First-principles data

## dissociative electron attachment to gas-phase VF4 yielding F⁻ and VF3
PBE0-D3(BJ)//ωB97X-D3(BJ) results
remark: not checked against measurements; a structure keeps a stray imaginary mode
thermodynamic threshold (T = 0 K): 1.33 eV

## amorphous MoO3 with 4.1 OH/nm² (model of the native oxide on Mo), MoCl5 adsorbed, 10 Pa gas pressure, 1.46 nm² cell
transition-state theory on HSE06-D3(BJ)//r2SCAN+rVV10 results
remark: not checked against measurements; one patch of a glass that a learned potential made
base-10 logarithm of the equilibrium fractional coverage of the intact adsorbate at 250 °C, without reactions: -5.1

## gaseous V(O)Me3, name: trimethyloxovanadium
ωB97M-V without VV10//ωB97X-D3(BJ) results
permanent dipole moment (PDM): 2.29 D

## AlEt3 adsorbed on dried amorphous SiO2, with strained, exposed Si and 1.4 free OH per nm², coverage 0.69 per nm², intact
HSE06-D3//r2SCAN+rVV10 results
remark: the same calculation in r2SCAN+rVV10 missed its lab check; one small patch, and a learned potential made the glass; counts from the monomer, though the vapour can be largely dimers; the surface is metastable, as it has a lower form; at best metastable, as a reacted form is lower in r2SCAN+rVV10
electronic adsorption energy ΔE_ads, exothermic negative: -1.27 eV

## gaseous RhBr3, name: rhodium tribromide
PBE0-D3(BJ)//ωB97X-D3(BJ) results
remark: not checked against measurements; a ground state's spin is unsure
VIE: 9.31 eV
vertical electron affinity: 2.99 eV
EA_adiab: 4.08 eV

## gas-phase silylation Pt(CH3)2(cod) + Si2H6 → Pt(SiH3)(CH3)(cod) + SiH3CH3, cod: 1,5-cyclooctadiene
PBE0-D3(BJ)//ωB97X-D3(BJ) results
remark: not checked against measurements
ΔHTS (298 K, singlet, step 2 of 2, vs. separated reactants): 18.6 kJ mol⁻¹

## free pair of neutral oxygen and indium atoms, lowest state found, head-on (180° c.m. scattering), c.m. energies
scalar-relativistic Hartree-Fock results
remark: not checked against measurements
minimum internuclear distance at a collision energy of 1000 eV: 0.4641 Å
minimum internuclear distance at a collision energy of 3000 eV: 0.2996 Å

## amorphous In-Ga oxide (In:Ga = 1:1), Ga atom (bonded to 5 O; 3.16 Å from the defect) at an O vacancy (charge +2; the missing O was bonded to 1 In and 2 Ga; nearest metals Ga at 1.7 Å, Ga at 1.8 Å, In at 2.1 Å, Ga at 3.0 Å and Ga at 3.2 Å)
LAK on r2SCAN geometries results
remark: such values missed their lab check; a learned potential made the glass
C_Q (e²qQ/h) of ⁷¹Ga: 13.7 MHz

## polar orthorhombic (Pca21) Hf0.5Zr0.5O2 with Y on 6.25% of the cation sites and Ta on 6.25% of the cation sites, (001) film at 0% biaxial strain, one quasi-random Hf14Zr14Y2Ta2O64 cell
r2SCAN+rVV10 results
remark: not checked against measurements
a-axis lattice constant: 5.255 Å
unit-cell dimension along the b axis: 5.050 Å
unit-cell parameter c: 5.073 Å

## the transition state of the gas-phase ligand exchange RuF5 + SiH2Cl2 → RuHF4 + SiHCl2F, quartet path
ωB97X-D3(BJ) results
distance between the Ru and F atoms of the bond being broken: 1.94 Å
Ru-F Mayer bond order (breaking bond): 0.52
distance between the Si and H atoms of the bond being broken: 1.64 Å
Si-H Mayer bond order (breaking bond): 0.46
forming Ru–H bond length: 1.74 Å
Mayer bond order of the incipient Ru···H bond: 0.46

## amorphous InGaZnO_x (In/Ga/Zn molar ratio 2/1/1), In atom (bonded to 5 O and 1 H; to 6 O without the defect; 2.26 Å from the defect) at an O vacancy holding two H (charge +2; as one H on metal and a hydroxyl; the missing O was bonded to 4 In; nearest metals In at 2.0 Å, In at 2.3 Å, In at 2.4 Å, In at 2.7 Å and In at 3.6 Å)
r²SCAN results
remark: such values missed their lab check, which had only other elements; a learned potential made the glass
C_Q(¹¹⁵In): 301 MHz
η (EFG): 0.59

## ZrCp(NMe2)3 adsorbed on fluorinated wurtzite ZnO(10-10), with 11.9 F per nm², associative (non-dissociative) adsorption at 0.50 nm⁻²
r2SCAN+rVV10 results
remark: not checked against measurements; the surface is metastable, as it has a lower form; a bond of the surface opens
electronic adsorption energy ΔE_ads, exothermic negative: -2.74 eV

## atomic Cl adsorbed on Al-terminated γ-TiAl(110)
r2SCAN+rVV10//rev-vdW-DF2 results
remark: the same calculation in rev-vdW-DF2 missed its lab check; the slab's lower magnetic state isn't used
adsorbate binding energy (negative = attractive): -3.62 eV
formation energy with HCl(g) and H2(g) as reference states: -1.35 eV

## gas-phase dissociative ionization e⁻ + GaF3(NHMe2) → GaF3⁺ + HNMe2 + 2 e⁻
ωB97M-V//ωB97X-D3(BJ) results
remark: not checked against measurements
thermodynamic threshold (T = 0 K): 15.65 eV

## a-Si3N4 with an areal density of 4.3 per nm² for NH2 and 4.3 per nm² for NH, MoF6 adsorbed on a full inhibitor layer of acetic acid (bound by AcOH + NH2* → C2H3O2* + NH3; 4.3 per nm²), less one molecule per cell,, simulation cell cross-section 1.16 nm²
transition-state theory on r2SCAN+rVV10 results
remark: not checked against measurements; one patch of a glass that a learned potential made; the slab has a lower form; with estimated vibrations
Ea(molecular desorption, 400 °C) in the Arrhenius rate law: 0.87 eV
log10 of the desorption prefactor of the molecularly adsorbed species in s⁻¹ at 400 °C: 17.2
base-10 logarithm of the rate constant for desorption of the intact molecule in s⁻¹ at 250 °C: 8.8
base-10 logarithm of the rate constant for desorption of the intact molecule in s⁻¹ at 400 °C: 10.7
base-10 logarithm of the rate constant for desorption of the intact molecule in s⁻¹ at 550 °C: 11.8

## bare Pt(111), ordered monolayer of the thiol C4H10S (R-SH → RS* + ½ H2, R = butyl), 3.75 molecules per nm², 1 per cell
rev-vdW-DF2 results
remark: not checked against measurements
per-molecule reaction energy ΔEr (from the uncoated surface and gaseous reactant, ΔEr < 0 favorable): -1.86 eV
area-normalized reaction energy with respect to the uncoated substrate and the vapor (negative values favorable): -7.0 eV/nm²
substrate work function before coating: 5.97 eV

## interstitial H near the Al2O3/GaN(0001) interface, 0.6 Å into the amorphous Al2O3 from interface 1, the Ga face, (0001), of GaN against Al2O3, bonded to 1 O at charge +1, bonded to 1 Al at charge -1, Fermi level at the VBM of GaN, against H2 molecules
r²SCAN results
remark: one site in one model; not checked against measurements
defect formation energy in charge state 0: 2.55 eV

## diamond cubic silicon (Fd-3m), interstitial Ta atom (Ta(i)), charge +1, spin 1, about C3v symmetry, nucleus: Si with 4 Si at 2.35 to 2.44 Å and 1 Ta at 2.75 Å, 2.75 Å from the atom with the most spin, mean of 3 alike
HSE06 results
remark: the ground state is unsure; sensitive to the k-mesh; the isotropic part lacks core polarization
²⁹Si HFC Axx (principal value of smallest magnitude): 2.50 MHz
middle principal silicon-29 HFC value by magnitude: 3.15 MHz
²⁹Si A-tensor eigenvalue of greatest magnitude: -19.4 MHz

## free pair of neutral helium and rhenium atoms, lowest-energy electronic solution found, vs. two non-interacting atoms
scalar-relativistic ωB97M-V results
remark: not checked against measurements; lacks spin-orbit coupling, which matters here
interaction energy at a separation of 3.25 Å: 0.031 eV

## an extra Zn atom in amorphous LaAlO3, charge +2, Fermi level at mid-gap, mean over cells' lowest sites
r²SCAN results
remark: not checked against measurements; a learned potential made the glass
solution energy referenced to bulk Zn: -0.19 eV
insertion energy relative to an isolated Zn atom: -1.67 eV

## Se–F bond in gas-phase SeF
PBE0-D3(BJ)//ωB97X-D3(BJ) results
remark: not checked against measurements
bond dissociation energy at 0 K: 3.39 eV

## Co (cobalt) (P63/mmc), unsupported 2.97-nm-thick nanosheet with (0001) faces, made, [11-20] transport, 15 ML slab, 300 K
r2SCAN on rescaled PBEsol geometries results
remark: not checked against measurements
ballistic conductance per unit width for a Fermi level shift of -0.2 eV: 38.1 G₀/nm
ballistic conductance per unit width for a Fermi level shift of -0.1 eV: 39.0 G₀/nm
ballistic conductance per unit width for a Fermi level shift of +0.1 eV: 41.2 G₀/nm
ballistic conductance per unit width for a Fermi level shift of +0.2 eV: 43.4 G₀/nm

## Cu (copper) (Fm-3m), Ti_Cu–P_Cu defect pair, supercell of 108 sites, pair distance 2.52 Å, ideal sites 2.53 Å apart, 4 shared host neighbours
RPBE on rescaled r2SCAN geometries results
remark: the same calculation in r2SCAN missed its lab check on indium's pairs in Cu and Ag
binding energy Eb (positive values indicate an attractive interaction): 0.320 eV

## short-circuited Cu(111)/ZrO2(111)/Cu(111) capacitor with the film in the ferroelectric Pca2_1 phase, sharp-interface monodomain model, 6 cation planes, fcc Cu strained to the film's in-plane cell, cubic fluorite reference for P
r2SCAN+rVV10 results
remark: the same calculation in HSE06 missed its lab check; the electrode is strained by up to 5.3%
electron barrier height for polarization directed away from the interface: 1.49 eV
electron Schottky barrier height with polarization pointing toward the interface: 1.35 eV
Φp (P pointing away from the interface): 2.91 eV
hole Schottky barrier height with polarization pointing toward the interface: 3.05 eV

## amorphous In-Zn-O with In:Zn = 1:3, Zn atom (neighbours O at 1.96, 1.96, 2.14, 2.25 and 2.45 Å; H at 2.00 Å; nearest metal Zn at 2.74 Å; 2.0 Å from the defect) at interstitial H (charge 0; as H on metal; nearest metals Zn at 1.7 Å, Zn at 2.0 Å, Zn at 2.2 Å, Zn at 2.7 Å and Zn at 2.8 Å)
LAK on r2SCAN geometries results
remark: a learned potential made the glass; the structure isn't a minimum in HSE06; the isotropic part lacks core polarization; this form is never the stable one in HSE06
isotropic HFCC of ⁶⁷Zn: -24.5 MHz
⁶⁷Zn hyperfine tensor eigenvalue closest to zero: -20.5 MHz
⁶⁷Zn hyperfine principal value (intermediate in magnitude): -25.0 MHz
⁶⁷Zn hyperfine coupling Azz (largest-magnitude principal value): -27.9 MHz

## gas-phase dissociative ionization e⁻ + GaF3(NCMe) → GaF3⁺ + MeCN + 2 e⁻, NCMe: acetonitrile
r2SCAN-D4//ωB97X-D3(BJ) results
remark: not checked against measurements
thermodynamic threshold (T = 0 K): 14.68 eV

## superlattice of alternating (001) layers of rock-salt MgO and BeO, 2/2 cation-plane stacking, stress-free, P4/nmm, pseudocubic a ≤ b
PBEsol results
remark: the same calculation in PBEsol on the r2SCAN+rVV10 structure missed its lab check; the rock-salt cell is probably only metastable; the structure is a saddle, not a minimum
ε∞,aa: 3.55
high-frequency dielectric constant along b: 3.55
electronic (ion-clamped) permittivity along c: 3.37

## amorphous Si2N2O with 1.7 NH2, 3.4 OH and 3.4 NH per nm², etch step (*NH)(*O)SiF2 + H2O(g) → (*NH)SiF2(OH) + *OH (H2O breaking the Si-O back bond; once the site has reacted with 1 HF), at the Si that starts bonded to F at 1.58, F at 1.60, O at 1.62 and N at 1.68 Å, whose 1.62 Å bond breaks, 1.18 nm² cell
r2SCAN+rVV10 results
remark: its edge-sharing tetrahedra may be unusually reactive; one patch of a glass that a learned potential made; one site of one small amorphous model; the surface is metastable, as it has a lower form
ZPE correction to the reaction energy (separated reactants → product): 0.07 eV

## monoclinic zirconia (P21/c), substitutional Hg impurity at the Zr site (Hg(Zr)), μ_tot(q = 0) = 0 μB, μ_tot(q = -1) = 1 μB, q = -1 in a metastable atomic configuration
HSE06 + one-dimensional multiphonon theory results
remark: one charge is never the lowest (negative U); near or past the s-wave limit, so it only shows fast capture; such values missed their lab check badly, and real capture can be far faster
electron capture cross-section σn at 300 K via direct multiphonon emission, defect charge q = 0 before capture: 5.5e-14 cm²
electron capture cross-section σn at 150 K via direct multiphonon emission, defect charge q = 0 before capture: 8.8e-14 cm²
electron capture cross-section σn at 450 K via direct multiphonon emission, defect charge q = 0 before capture: 3.9e-14 cm²
electron capture coefficient Cn at 300 K by direct multiphonon capture, initial charge state 0: 3.7e-07 cm³/s
Eσ for electron capture near 300 K, initial charge state q = 0: -0.02 eV

## zero-bias MIM junction of FE Hf0.5Zr0.5O2(001) (Pca2_1) with Mo(110) on both sides, 8 cation planes thick, ordered alloy, bcc Mo strained to fit the film, abrupt single-domain model, polarization counted from cubic fluorite, polarized from bottom to top, with one O vacancy between cation planes 5 and 6 from the bottom, on a site that is threefold in the bulk, one per 79 Å², neutral cell, planes counted from the interface that the polarization points away from
r2SCAN+rVV10 results
remark: not checked against measurements; the defect is spread over several sites
average Bader charge of the cations in cation plane 7: 2.65 e
average Bader charge of the cations in cation plane 8: 2.20 e

## the reaction cyclo[CH(O)CHCHCHCH]* → cyclo[CCHCH(O)CHCH]* + H* on Ir(211)
r2SCAN+rVV10//rev-vdW-DF2 results
remark: not checked against measurements
reaction energy for separately adsorbed reactants and products: 0.39 eV

## Sn-substituted Pca2₁ HfO2, 6.25% of cation sites, (111) film, biaxial strain ε = +2%, one quasi-random cation arrangement in a Hf30Sn2O64 cell
r2SCAN+rVV10 results
crystallographic density: 10.120 g/cc
effective polar-mode frequency: 286 cm⁻¹